Sb_6 cluster on α-cristobalite SiO2(101) (2.4 OSiMe3/nm², 2.4 OH/nm²), lowest-energy 2D structure, lying flat; r2SCAN+rVV10 (remark: the flat form isn't level); shortest Sb-Sb distance within the cluster 2.66 Å; shortest distance to a surface H atom 3.24 Å; net Bader charge on the cluster 0.08 e; net Hirshfeld spin moment on the cluster 0.0 μB; adhesion energy against the free cluster frozen in this shape (positive if bound) 0.56 eV